{"formula": "(001)Si/HfO2 structure", "case": "O vacancy with added H (charge +3; 0.5 Å into the amorphous HfO2 from the interface; nearest its centre are H at 0.0 Å, O at 1.0 Å and Si at 2.4 Å) in a stack", "xc": "PBEsol on HSE06 geometries", "remark": "atoms' shifts narrowly missed their lab check; one small model of the interface; includes a wider rearrangement of the stack; atoms move off their sites; the passivant doesn't stay bonded at the defect", "initial-state Si 2p XPS shift produced by the defect at a single atomic site 3.1 Å from its center [eV]": 0.24, "initial-state O 1s XPS shift produced by the defect at a single atomic site 3.4 Å from its center [eV]": -0.14, "initial-state O 1s XPS shift produced by the defect at a single atomic site 3.5 Å from its center [eV]": 0.83, "initial-state Si 2p XPS shift produced by the defect at a single atomic site 3.5 Å from its center [eV]": 0.14, "initial-state Si 2p XPS shift produced by the defect at a single atomic site 3.6 Å from its center [eV]": 0.38, "initial-state Si 2p XPS shift produced by the defect at a single atomic site 3.8 Å from its center [eV]": 0.19}